Simulation summary

LDA gives trigonal ordered Cd0.5Mg0.5Se in No. 156 an atomic volume of 26.8 Å³ per atom.